DFT results

When a substitutional C impurity at the B site (C_B) in orthorhombic MoAlB4 (Immm, #71) (1 in 16) is calculated with DFT (PBEsol), the average DOS within approximately ±0.4 eV of the Fermi level is 0.287 states/eV per atom. When rhombohedral Sc4AgZn2Al (R-3m, #166) is calculated with PET-MAD-S 1.6 (machine-learned potential), the frequency of the lowest Γ-point optical mode (negative values denote imaginary frequencies) is 83.86 cm-1.